Calculated properties

We ran r²SCAN on tetragonal YCrRh4Ga2 [P4/mmm, tetragonal] and found that its plasma frequency ωp is 1.00 eV, its Fermi-surface rms average of vF is 1.57 ×10⁵ m/s, its ρ·λ is 88.1 ×10⁻¹⁶ Ω m², its plasma frequency along the direction where it is lowest is 0.82 eV, its plasma frequency along the direction where it is highest is 1.08 eV and its product of bulk resistivity and mean free path (ρ0λ) along the optimal axis is 76.4 ×10⁻¹⁶ Ω m². When ZrCo4Rh [F-43m] is calculated with r²SCAN, the plasma frequency ωp is 3.06 eV, the Fermi-surface rms average of vF is 2.93 ×10⁵ m/s, the ρ·λ is 19.2 ×10⁻¹⁶ Ω m² and the spin polarization of the current is 63 %. We ran r²SCAN on hexagonal LaPdCd [P-62m, hexagonal] and found that its plasma frequency ωp is 3.31 eV, its Fermi-surface rms average of vF is 3.75 ×10⁵ m/s, its ρ·λ is 18.2 ×10⁻¹⁶ Ω m², its plasma frequency along the direction where it is lowest is 2.89 eV, its plasma frequency along the direction where it is highest is 4.01 eV and its product of bulk resistivity and mean free path (ρ0λ) along the optimal axis is 12.2 ×10⁻¹⁶ Ω m². When orthorhombic Y4Al5Si6 [Cmc21, orthorhombic] is calculated with r²SCAN, the plasma frequency ωp is 2.00 eV, the Fermi-surface rms average of vF is 2.78 ×10⁵ m/s, the ρ·λ is 38.5 ×10⁻¹⁶ Ω m², the plasma frequency along the direction where it is lowest is 1.66 eV, the plasma frequency along the direction where it is highest is 2.53 eV and the product of bulk resistivity and mean free path (ρ0λ) along the optimal axis is 26.7 ×10⁻¹⁶ Ω m². When hexagonal Ca3PdSn3Ge2 [P-62m, hexagonal] is calculated with r²SCAN, the plasma frequency ωp is 4.34 eV, the Fermi-surface rms average of vF is 6.85 ×10⁵ m/s, the ρ·λ is 19.0 ×10⁻¹⁶ Ω m², the plasma frequency along the direction where it is lowest is 3.51 eV, the plasma frequency along the direction where it is highest is 4.70 eV and the product of bulk resistivity and mean free path (ρ0λ) along the optimal axis is 16.6 ×10⁻¹⁶ Ω m². When orthorhombic LaNiRu [Imma, orthorhombic] is calculated with r²SCAN, the plasma frequency ωp is 3.68 eV, the Fermi-surface rms average of vF is 3.61 ×10⁵ m/s, the ρ·λ is 14.4 ×10⁻¹⁶ Ω m², the plasma frequency along the direction where it is lowest is 2.37 eV, the plasma frequency along the direction where it is highest is 5.29 eV and the product of bulk resistivity and mean free path (ρ0λ) along the optimal axis is 7.77 ×10⁻¹⁶ Ω m². When BiMnSbO6 [P42nm] is calculated with r²SCAN+U, the plasma frequency ωp is 2.21 eV, the Fermi-surface rms average of vF is 3.91 ×10⁵ m/s, the ρ·λ is 40.1 ×10⁻¹⁶ Ω m², the plasma frequency along the direction where it is lowest is 1.11 eV, the plasma frequency along the direction where it is highest is 2.59 eV and the product of bulk resistivity and mean free path (ρ0λ) along the optimal axis is 29.1 ×10⁻¹⁶ Ω m². When hexagonal TiCrNi6 [P-6m2, hexagonal] is calculated with r²SCAN, the plasma frequency ωp is 2.26 eV, the Fermi-surface rms average of vF is 1.44 ×10⁵ m/s, the ρ·λ is 17.3 ×10⁻¹⁶ Ω m², the plasma frequency along the direction where it is lowest is 1.90 eV, the plasma frequency along the direction where it is highest is 2.41 eV and the product of bulk resistivity and mean free path (ρ0λ) along the optimal axis is 16.4 ×10⁻¹⁶ Ω m². When orthorhombic La2AuGa [Amm2, orthorhombic] is calculated with r²SCAN, the plasma frequency ωp is 2.90 eV, the Fermi-surface rms average of vF is 3.39 ×10⁵ m/s, the ρ·λ is 21.7 ×10⁻¹⁶ Ω m², the plasma frequency along the direction where it is lowest is 2.24 eV, the plasma frequency along the direction where it is highest is 3.70 eV and the product of bulk resistivity and mean free path (ρ0λ) along the optimal axis is 14.2 ×10⁻¹⁶ Ω m². When tetragonal Ba4Se3Cl [I4/mmm, tetragonal] is calculated with r²SCAN+rVV10, the plasma frequency ωp is 2.86 eV, the Fermi-surface rms average of vF is 6.24 ×10⁵ m/s, the ρ·λ is 37.8 ×10⁻¹⁶ Ω m², the plasma frequency along the direction where it is lowest is 2.64 eV, the plasma frequency along the direction where it is highest is 2.97 eV and the product of bulk resistivity and mean free path (ρ0λ) along the optimal axis is 34.8 ×10⁻¹⁶ Ω m². We ran r²SCAN on CaPtZn [Pnma] and found that its plasma frequency ωp is 4.72 eV, its Fermi-surface rms average of vF is 7.27 ×10⁵ m/s, its ρ·λ is 16.6 ×10⁻¹⁶ Ω m², its plasma frequency along the direction where it is lowest is 4.29 eV, its plasma frequency along the direction where it is highest is 5.28 eV and its product of bulk resistivity and mean free path (ρ0λ) along the optimal axis is 13.2 ×10⁻¹⁶ Ω m². When VS2 [C2/m] is calculated with r²SCAN+rVV10, the plasma frequency ωp is 0.71 eV, the Fermi-surface rms average of vF is 1.81 ×10⁵ m/s, the ρ·λ is 214 ×10⁻¹⁶ Ω m², the plasma frequency along the direction where it is lowest is 0.34 eV, the plasma frequency along the direction where it is highest is 0.87 eV and the product of bulk resistivity and mean free path (ρ0λ) along the optimal axis is 145 ×10⁻¹⁶ Ω m². We ran r²SCAN on tetragonal La5AuGa2 [I4/mcm, tetragonal] and found that its plasma frequency ωp is 2.09 eV, its Fermi-surface rms average of vF is 2.34 ×10⁵ m/s, its ρ·λ is 29.0 ×10⁻¹⁶ Ω m², its plasma frequency along the direction where it is lowest is 1.49 eV, its plasma frequency along the direction where it is highest is 2.34 eV and its product of bulk resistivity and mean free path (ρ0λ) along the optimal axis is 23.9 ×10⁻¹⁶ Ω m². When rhombohedral Y8ZnP3Te4 [R-3m, rhombohedral] is calculated with r²SCAN+rVV10, the plasma frequency ωp is 2.38 eV, the Fermi-surface rms average of vF is 4.71 ×10⁵ m/s, the ρ·λ is 42.5 ×10⁻¹⁶ Ω m², the plasma frequency along the direction where it is lowest is 2.35 eV, the plasma frequency along the direction where it is highest is 2.40 eV and the product of bulk resistivity and mean free path (ρ0λ) along the optimal axis is 40.9 ×10⁻¹⁶ Ω m². We ran r²SCAN on orthorhombic Zr4RhN2 [Cmcm, orthorhombic] and found that its plasma frequency ωp is 3.27 eV, its Fermi-surface rms average of vF is 3.72 ×10⁵ m/s, its ρ·λ is 18.9 ×10⁻¹⁶ Ω m², its plasma frequency along the direction where it is lowest is 1.99 eV, its plasma frequency along the direction where it is highest is 4.10 eV and its product of bulk resistivity and mean free path (ρ0λ) along the optimal axis is 12.6 ×10⁻¹⁶ Ω m². When tetragonal Ti3Ir2Zn [P4/mmm, tetragonal] is calculated with r²SCAN, the plasma frequency ωp is 4.65 eV, the Fermi-surface rms average of vF is 3.77 ×10⁵ m/s, the ρ·λ is 8.98 ×10⁻¹⁶ Ω m², the plasma frequency along the direction where it is lowest is 3.00 eV, the plasma frequency along the direction where it is highest is 5.29 eV and the product of bulk resistivity and mean free path (ρ0λ) along the optimal axis is 7.07 ×10⁻¹⁶ Ω m².